Simulation summary

A surface Hf atom (bonded to 6 O, and to Cl of the adsorbate; 1.6 Å below the adsorbate-free surface's top heavy atom; one of 3 alike) beside intact adsorbed ZrCl4 on (-111)-oriented monoclinic HfO2 after surface hydroxylation (2.3 × 10¹⁴ terminal and 2.3 × 10¹⁴ bridging OH groups/cm²) (adsorbate coverage of 0.76 per nm²) was studied in PBEsol ΔSCF on r2SCAN+rVV10 geometries (remark: its lab check passed, but had no case like this; its calibration, in a metal, may not carry over; at best metastable, as a reacted form is lower; a bond of the surface opens; less sure for a transition metal in a compound), where its Hf 4f7/2 binding energy (referenced to the vacuum level of the adsorbate-free surface, calibrated to one measured line) equals 21.15 eV.

A Hf atom (bonded to 4 I, and to O of the surface) of intact adsorbed HfI4 on Si(100)-(2×1) with every dimer capped by one OH and one H, the OH groups aligned on one side of the row (adsorbate coverage of 0.85 per nm²) was studied in PBEsol ΔSCF on r2SCAN+rVV10 geometries (remark: its lab check passed, but had no case like this; its calibration, in a metal, may not carry over; less sure, as electrons probably drifted into a level that the hole pulls down; less sure for a transition metal in a compound), where its Hf 4f7/2 binding energy (referenced to the vacuum level of the adsorbate-free surface, calibrated to one measured line) equals 21.19 eV.

A Hf atom (in CH3Cl2HfO; bonded to O and 2 Cl, and to 2 O of the surface) of the adsorbed product of the step O-HfCl3* + MeOH → O-HfCl2(OMe)* + HCl (earlier: HfCl4 binds at O-H and loses Cl as HCl) on α-cristobalite SiO2(101) with 4.9 single silanols per nm² (coverage 0.61 per nm²) was studied in PBEsol ΔSCF on r2SCAN+rVV10 geometries (remark: its lab check passed, but had no case like this; its calibration, in a metal, may not carry over; the product may have lower forms; less sure for a transition metal in a compound), where its Hf 4f7/2 binding energy (referenced to the vacuum level of the adsorbate-free surface, calibrated to one measured line) equals 22.42 eV.

Within r2SCAN ΔSCF on r2SCAN+rVV10 geometries, a Hf atom (in C9H24HfN3; bonded to 3 N, and to 2 O of the surface) of the adsorbed product of the step O-H* + Hf(NEtMe)4 → O-Hf(NEtMe)3* + HNEtMe on bixbyite (Ia-3) In2O3 with a hydroxylated (111) face carrying bridging OH at an areal density of 3.4 nm⁻² (adsorbate coverage of 0.56 per nm²) (remark: its lab check passed, but had no case like this; its calibration, in a metal, may not carry over; the product may have lower forms; less sure for a transition metal in a compound) is found to have a Hf 4f7/2 binding energy (referenced to the vacuum level of the adsorbate-free surface, calibrated to one measured line) of 19.37 eV.

Within RPBE ΔSCF on r2SCAN+rVV10 geometries, a Hf atom (bonded to 4 F, and to Mo of the surface) of intact adsorbed HfF4 on pristine Mo(110) (adsorbate coverage of 0.89 per nm²) (remark: its lab check passed, but had no case like this; its calibration, in a metal, may not carry over; less sure for a transition metal in a compound) is found to have a Hf 4f7/2 core-electron binding energy (CEBE) from EF on a scale anchored to one measured line of 15.68 eV.

A Hf atom (in C9H17HfN2; bonded to 2 N and 5 C, and to N of the surface) of the adsorbed product of the step HfCp(NMe2)3 → Hf(C5H5)(NMe2)2* + NMe2* on bare TiN(100) (coverage 0.86 per nm²) was studied in r2SCAN ΔSCF on r2SCAN+rVV10 geometries (remark: its lab check passed, but had no case like this; the program warned about the relaxation's electronic state; its calibration, in a metal, may not carry over; the product may have lower forms; less sure for a transition metal in a compound), where its Hf 4f7/2 core-electron binding energy (CEBE) from EF on a scale anchored to one measured line equals 15.61 eV.

A Hf atom (in Cl3Hf; bonded to 3 Cl, and to 3 O of the surface) of reacted HfCl4 (split into Cl3Hf (on O) and Cl (with no bond to the surface)) on AlN(0001) with 75% OH and 25% H2O on the top-layer Al sites (adsorbate coverage of 1.00 per nm²) was studied in PBEsol ΔSCF on r2SCAN+rVV10 geometries (remark: its lab check passed, but had no case like this; the slab has an unscreened polarization field; the surface is metastable, as it has a lower form; the slab's own field lowers the top's lines by roughly 0.55 eV against the substrate's; its calibration, in a metal, may not carry over; other products may be lower; less sure for a transition metal in a compound), where its Hf 4f7/2 binding energy (referenced to the vacuum level of the adsorbate-free surface, calibrated to one measured line) equals 21.51 eV.

Within HSE06 ΔSCF on r2SCAN+rVV10 geometries, a Hf atom (in C6H18HfN3; bonded to 3 N, and to O of the surface) of the adsorbed product of the step O-H* + Hf(NMe2)4 → O-Hf(NMe2)3* + HNMe2 on GaAs(110) slab with each top Ga terminated by a single OH and each top As by a single H (adsorbate coverage of 0.74 per nm²) (remark: its lab check passed, but had no case like this; the surface is metastable, as it has a lower form; its calibration, in a metal, may not carry over; the product may have lower forms; less sure for a transition metal in a compound) is found to have a Hf 4f7/2 binding energy (referenced to the vacuum level of the adsorbate-free surface, calibrated to one measured line) of 19.85 eV.